Computed values

| formula | symmetry | case | theory | remark | result |
|---|---|---|---|---|---|
| Ag12CuIn3 | P4/mmm | neutral O interstitial, 32-atom cell, from the pure elements | DFT-HSE06 | doubtful: it includes the strain energy of another functional's geometry | formation energy 0.09 eV |
| ZnPdBaSb₂(110) surface | P4/nmm | 9.5 Å film | HSE03+SOC | - | density of states within about 0.2 eV of the Fermi level 0.311 states/eV per atom |
| Os₂GdSi₂(100) surface | I4/mmm | 8.3 Å film | DFT-PBEsol | - | density of states within about 0.2 eV of the Fermi level 0.789 states/eV per atom; spin polarisation near the Fermi level -1.97 %; largest spin moment on one atom 6.996 μB |
| GaNiLa(112̄0) surface | P6₃/mmc | 4.3 Å film | DFT-HSE06 | - | work function 3.50 eV |
| FeLaBa₂O₆ | Fm3̄m | neutral O interstitial (Oᵢ), 30-atom cell | vdW-DF-cx | not the ground state | net spin moment of the cell 9 μB; largest spin moment on one atom 2.335 μB |
| CsRbPdS2 | Imm2 | neutral Pd vacancy, 35-atom cell | DFT-r2SCAN | - | net spin moment of the cell 2 μB; largest spin moment on one atom 0.330 μB |
| Ga₆N₃As₂Sb | Cm | - | DFT-PBEsol | - | lattice constant a 12.04 Å; lattice constant b 3.584 Å; lattice constant c 10.47 Å |
| Ag₂LaSrGe₂ | P3̄m1 | neutral La interstitial (Laᵢ), 24-atom cell | DFT-PBEsol | - | largest shift of a host atom 2.575 Å |